First-principles data

Compound  Space group  System  Method  Remark  Result
first intermediate in the aqueous cleavage of the Si-N bond of Si(NHSiH3)2(OH)-NHSiH3 (a cluster model of silicon nitride) by HO2⁻ (keeping its O-O bond)  -  3 further explicit waters, etchant at 1 mol/L, associative path; at this point: adduct  B3LYP-D4/C-PCM  -  length of the Si–N bond to the leaving group 1.774 angstrom
AlN(10-10) slab with a single H adsorbed on every top-layer N and a single NH2 on every top-layer Al  -  band of the scissor of NH2 bonded to Al (mixed with the scissor of NH2 bonded to Hf; 4 modes per cell) at the reacting site before the step N-H* + N-Hf(NH2)3* → (N)2Hf(NH2)2* + NH3 (earlier: HfCl4 binds at N-H and loses Cl as HCl, then NH3 replaces the grafted group's Cl with NH2, releasing HCl (three times)), 0.9 nm² per periodic cell  PBEsol  not checked against measurements; another conformer than in r2SCAN+rVV10; rough, from few k-points  per-cell infrared absorption intensity summed over x and y in the surface plane 73 km/mol
TiO2  P42/mnm, No. 136  cleavage fracture on (101) planes, rutile-type structure, cut between atomic planes 0.97 Å apart, with O outermost on both sides, reconstructed in a cell of 5.46 × 9.19 Å  r2SCAN+rVV10 on r2SCAN geometries  not checked against measurements; may depend on the slab's thickness  relaxed cleavage energy (sum over both faces, most stable structure found in r2SCAN) 2.09 J/m²
monoclinic HfO2  P21/c, No. 14  nitrogen-yttrium pair (N_{O}–Y_{Hf}), net charge +3, electron spin 1/2, host O site with 3 bonds to Hf averaging 2.08 Å, symmetry close to C1  PBEsol on HSE06 geometries  -  spin population summed over all Hf atoms 0.03 electrons; spin population summed over all N atoms 0.59 electrons; spin population summed over all O atoms 0.38 electrons; spin population summed over all Y atoms 0.00 electrons
gallium vacancy near the interface of Al2O3 with the As-terminated (001) surface of In0.5Ga0.5As  -  in In0.5Ga0.5As, 8.4 Å off interface 2, lower face (001) of In0.5Ga0.5As terminated by As against Al2O3, bonded to 4 As  HISS  one site in one model; a metastable level in HSE06; the defect moves or rebonds away from this site; the same calculation in HSE06 missed its lab check  E(0/-1) − EV, with EV of In0.5Ga0.5As 0.69 eV
(Mg, Ge) co-doped layered hexagonal GaN with 16.7% Mg and 16.7% Ge on the cation sites, layers held flat  -  zero stress, one Ga32Mg8Ge8N48 special quasirandom structure (SQS)  PBEsol  not checked against measurements  lattice parameter a 3.353 angstrom; cell parameter c 4.581 angstrom
ZrO2(-111) (monoclinic, fluorinated surface, 18.0 F/nm²)  -  reaction ZrH3* + F* + H2(g) → ZrH4* + HF(g) at a top Zr atom (originally bonded to 6 F; already out on the surface, 6.4 Å from its lattice site), rebuilt surface structure, A_cell = 1.33 nm²  ωB97M-V//r2SCAN+rVV10  not checked against measurements; includes a rearrangement of the surface; the surface has many rebuilt forms, and lower ones may exist; the surface is metastable, as it has a lower form  ligand-uptake reaction energy 1.98 eV
clean Ge(100)-p(2×2) with buckled dimers  -  surface Ge atom (bonded to 3 Ge, and to C of the adsorbate; 0.6 Å below the adsorbate-free surface's top heavy atom) beside intact adsorbed pyrrole, θ = 0.78 nm⁻²  PBEsol ΔSCF on r2SCAN+rVV10 geometries  a 3p hole stands in for the 3d one  binding energy Eb of the germanium 3d5/2 level with respect to the vacuum level of the surface without adsorbates (calibrated to one measured line) 34.08 eV; Ge 3d5/2 core-level shift with respect to the substrate line 0.25 eV
Cl adatom on bare MgO(100)  -  -  r2SCAN+rVV10  -  shortest adatom–Mg bond length at the saddle point of the hop with the lowest activation energy 2.71 angstrom; saddle-point height over the outermost atom of the clean surface, lowest-energy hopping path 2.30 angstrom; Bader charge in the transition state (TS) of the easiest hop -0.58 e; absolute Hirshfeld spin moment of the adatom at the saddle point of the easiest hop 0.37 Bohr magnetons
H-precovered InN(0001), reaction site excepted  -  reaction H2O(g) + CH3* → OH* + CH4(g) (exchange with a surface group; the molecule's H atom bonds to the surface group's C atom, and the rest of the molecule stays on the surface) at a surface In atom, H adatoms at 0.75 per surface atom, one of them on an adjacent In, 1.30 nm² cell  r2SCAN+rVV10  -  Bader atomic charge Q(In) of the reacting atom in the transition-state structure 1.55 e; Bader atomic charge Q(C) of the reacting atom in the transition-state structure -0.47 e; Bader atomic charge Q(O) of the reacting atom in the transition-state structure -1.21 e; Bader atomic charge Q(H) of the reacting atom in the transition-state structure 0.44 e
Si(100)-2×1 fully terminated by H–Si–Si–H dimers  -  reaction Si-H* + SiH3(NiPr2) → Si-NiPr2* + SiH4 (ligand's swap with surface hydrogen), A_cell = 1.18 nm²  rev-vdW-DF2//r2SCAN+rVV10  not checked against measurements; a higher saddle may lie on the way  transition-state energy above the adsorbed reactants 1.58 eV; transition state energy ETS referenced to the non-interacting reactants 1.09 eV; reverse barrier height measured from the adsorbed product state 0.99 eV; overall activation energy (maximum energy increase from any state to any later state, including desorption) 1.58 eV
a regular Si-N bond near the interface of Si3N4 on Si(001)  -  0.5 Å into the Si from interface 1, total charge 0, reaction: among the atoms of Si-N + HF, a step that breaks F-H and forms Si-F and N-H  r2SCAN+rVV10  one path at one site in one model; not checked against measurements  reaction energy, ΔE -0.13 eV
Si2CN4  Aea2, No. 41  carbon-site molybdenum  r2SCAN  -  net atomic charge of Mo from Bader analysis, defect charge state -4 1.96 e
the reaction SiH3CH3* → SiH2CH3* + H* on Si-terminated NiSi2(111) precovered with 5.2 CH3 per nm²  -  1.15 nm² cell  harmonic transition-state theory on rev-vdW-DF2  this method missed its lab check on clean surfaces' barriers  log10 of the forward rate constant in s⁻¹ at 200 °C 2.8; log10 of the forward rate constant in s⁻¹ at 300 °C 4.3; log10 of the forward rate constant in s⁻¹ at 400 °C 5.4; log10 kb (s⁻¹ per site, unit coverages) at 300 °C 1.9; log10 of the reactive uptake coefficient at 300 °C, excluding site blocking by the layer -8.5
rutile SnO2  P42/mnm  Cu on Sn's site, charge 0, spin 3/2, about C2v symmetry, nucleus: Sn with 6 O at 2.05 to 2.08 Å, 3.69 Å from the atom with the most spin, mean of 4 alike  r2SCAN on HSE06 geometries  the ground state is unsure; the isotropic part lacks core polarization  a_iso(¹¹⁹Sn) 17.5 MHz; A_dip(¹¹⁹Sn) (A∥ = A_iso + 2A_dip) -1.48 MHz
A-La2O3  -  hafnium-strontium pair (Hf_{La}–Sr_{La}), charge +1, spin 1/2, about C1 symmetry, nucleus: La with 8 O at 2.34 to 2.86 Å, 2.81 Å from the atom with the most spin  HSE06  a lower, rearranged state exists; the isotropic part lacks core polarization  A_iso(¹³⁹La) -14.8 MHz; b(¹³⁹La) (A∥ = a_iso + 2b) -1.14 MHz
amorphous Ga-Zn oxide (Ga:Zn = 5:1)  -  O atom (bonded to 2 Ga and 1 Zn; 2.79 Å from the defect) at an O vacancy with one H 2.1 Å away (charge -1; as H on metal; the missing O was bonded to 3 Ga; the metals nearest to the vacant site are Ga at 1.5 Å, Ga at 1.7 Å, Ga at 2.5 Å, Ga at 3.5 Å and Zn at 3.5 Å)  r2SCAN  not checked against measurements; a learned potential made the glass; metals trap two of the electrons; without the cell's charged background, about 0.2 eV higher per unit of positive charge; with the core hole its sign may differ  initial-state chemical shift of the O 1s binding energy from its mean in the defect-free film -0.44 eV; O 1s BE shift (initial state only, same atom, defective minus pristine) -0.33 eV
amorphous In-Ga-Zn-O (In:Ga:Zn = 1:1:4)  -  O atom (bonded to 2 Ga and 1 Zn; 3.97 Å from the defect) at an O vacancy (charge 0; the missing O was bonded to 3 Zn; nearest metals Zn at 1.6 Å, Zn at 1.7 Å, Zn at 2.1 Å, Zn at 3.0 Å and Zn at 3.0 Å)  LAK on r2SCAN geometries  such values missed their lab check; a learned potential made the glass  C_Q (e²qQ/h) of ¹⁷O 4.01 MHz
amorphous In-Ga-Zn-O (In:Ga:Zn = 3:2:1)  -  In atom (with a share of the trapped electrons; neighbours O at 2.11, 2.13 and 2.18 Å; nearest metal In at 2.88 Å; 3.01 Å from the defect) at interstitial H (charge -1; as a hydroxyl; nearest metals Ga at 2.6 Å, In at 2.7 Å, In at 2.8 Å, In at 3.0 Å and In at 3.4 Å)  r2SCAN ΔSCF  not checked against measurements; a learned potential made the glass; it may ionize in a larger cell; metals trap two of the electrons, and in HSE06 such forms are almost never as stable as charge +1; without the cell's charged background, about 0.2 eV higher per unit of positive charge  In 3d chemical shift in binding energy, referenced to the average of all In sites in the defect-free film -0.87 eV
amorphous In-Ga-Zn-O (In:Ga:Zn = 1:3:2)  -  O atom (bonded to 1 Ga and 3 Zn; 2.56 Å from the defect) at interstitial H (charge -1; as a hydroxyl; nearest metals Zn at 2.4 Å, Zn at 2.4 Å, Zn at 2.4 Å, Ga at 2.6 Å and In at 2.7 Å)  LAK on r2SCAN geometries  such values missed their lab check; a learned potential made the glass; metals trap two of the electrons, and in HSE06 such forms are almost never as stable as charge +1; includes a lasting rearrangement of the glass  C_Q (e²qQ/h) of ¹⁷O -3.14 MHz
Al(dmap)I adsorbed on Al/Cu-terminated θ-CuAl2(101)  -  dmap: 1-dimethylamino-2-propoxide  rev-vdW-DF2  this method missed its lab check  formation energy relative to Al(s), CH4(g), H2O(g), NH3(g), HI(g) and H2(g) 0.32 eV
interstitial H near the interface of amorphous Al2O3 on ZnO(11-20)  -  5.5 Å into the ZnO from interface 1, bonded to 1 O at charge +1, bonded to 3 Zn at charge -1  HSE06  one site in one model; one charge is only metastable; this method missed its lab check  E(+1/0) − EV, with EV of ZnO 4.26 eV; trap level (+1/0) below EC of ZnO -1.74 eV; +1/0 trap level above the valence band edge of amorphous Al2O3 4.03 eV; depth of the (+1/0) defect level below the conduction band edge of amorphous Al2O3 1.41 eV; E(+1/-1) − EV, with EV of ZnO 3.16 eV; trap level (+1/-1) below EC of ZnO -0.64 eV
Si on Ge's site in free-standing monolayer GeS (puckered)  -  -  r2SCAN+rVV10  one charge is never the lowest in HSE06 (negative U); such values missed their lab check  (1-/0) level relative to the valence band maximum 2.25 eV; (1-/0) level's depth below the conduction band minimum -0.27 eV; (0/-1) transition level referenced to vacuum -3.08 eV
α-Al2O3  -  zinc-zirconium pair (Zn_{Al}–Zr_{Al}), most stable configuration of each charge state  HSEsol  its two charges lie on unlike sites or axes; not checked against measurements  (0/1+) level relative to the valence band maximum 0.56 eV; dε(+1/0)/dP, referenced to the VBM 0 meV/GPa; pressure coefficient of EC − ε(+1/0) 50 meV/GPa
aqueous cleavage of the Si-O bond of Si(OSi(OH)3)F2-OSi(OH)3 (a cluster model of SiO2) by water (helped by H3PO4)  -  3 additional explicit H₂O, etchant at 1 mol L⁻¹, associative reaction path  ωB97M-V/C-PCM//B3LYP-D4  this method missed its lab check  Gibbs free energy of the reactant complex relative to the separated reactants at 25 °C 0.9 kJ mol⁻¹; first transition-state free energy referenced to the reactants at infinite separation (silicon–oxygen bond formation, 25 °C) 45.1 kJ mol⁻¹; free-energy difference at 25 °C (first intermediate, an adduct, minus separated reactants) 41.6 kJ mol⁻¹; ΔG of TS2 vs. separated reactants (H transfer, 25 °C) 60.0 kJ mol⁻¹; ΔG(IM2) relative to isolated reactants (adduct, T = 25 °C) 38.7 kJ mol⁻¹; G(INT3, adduct) − G(separated reactants) at 25 °C 37.7 kJ mol⁻¹
decomposition of NH3* to NH2* + H* over Mo(321) in the presence of coadsorbed cyclopentadienyl (Cp) at 2.4 nm⁻²  -  slab cell with a surface area of 1.67 nm²  harmonic transition-state theory on r2SCAN+rVV10//rev-vdW-DF2  the same calculation in rev-vdW-DF2 missed its lab check on clean surfaces' barriers; the layer has a lower arrangement that the search missed  log10 of the forward rate constant in s⁻¹ at 200 °C 7.1; log10 of the forward rate constant in s⁻¹ at 300 °C 8.1; log10 of the forward rate constant in s⁻¹ at 400 °C 8.8
Rh(C5H5) fragments adsorbed on Rh(100)  -  slab cell with a surface area of 1.82 nm²  rev-vdW-DF2  not checked against measurements; at best metastable in rev-vdW-DF2  E_f per adsorbate at 4.4 nm⁻² (average, referenced to Rh(s), CH4(g) and H2(g)) 4.91 eV
amorphous indium-zinc oxide (2:1 In:Zn)  -  H atom (neighbours In at 1.87 Å (which has 4 O), In at 2.03 Å (5 O); nearest O at 2.34 and 2.46 Å) at interstitial H (charge -1; as H on metal; nearest metals In at 1.9 Å, In at 2.0 Å, Zn at 2.5 Å, Zn at 2.8 Å and In at 3.0 Å)  LAK on r2SCAN geometries  such values missed their lab check, which had only other elements; a learned potential made the glass; usually not the lowest form at this charge  ²H quadrupole coupling constant C_Q 0.036 MHz; quadrupole asymmetry parameter η 0.75
wurtzite CdS  P63mc  Ba on Cd's site  DD-RSH-CAM  -  (0/1+) level relative to the valence band maximum 0.15 eV; (0/1+) level's depth below the conduction band minimum 2.66 eV
the reaction Mo(NH)(PF3)4* → Mo(NH)(PF3)3* + PF3* on Mo/N-terminated β-Mo2N(001)  -  -  RPBE//rev-vdW-DF2  a bond is so stretched that an adsorbate may be little more than its pieces; further bonds break past the saddle  activation energy from the adsorbed reactant 0.19 eV
reaction Al(CH3CH(CH2)CH3)I2* → Al(CH3CH(CH2)CH3)I* + I* on Al/Cu-terminated η2-CuAl(001) (axes b < c < a)  -  -  rev-vdW-DF2  this method puts whole depositions too far uphill  reaction energy with each species adsorbed separately 0.20 eV
p(2×2)-O/Ir(111) (0.25 ML, fcc hollow)  -  P atom (bonded to 3 Cl, and to Ir of the surface) of intact adsorbed PCl3, θ = 0.98 nm⁻²  RPBE ΔSCF on r2SCAN+rVV10 geometries  its lab check passed, but had no case like this; at best metastable, as a reacted form is lower  P 2p3/2 core-level binding energy relative to EF (calibrated against one experimental peak) 132.22 eV